{"formula": "CoW2B2", "sg": "#71", "xc": "r²SCAN with the coupling to phonons", "linear specific heat coefficient at the r2SCAN level [mJ/(mol K²)]": 7.93}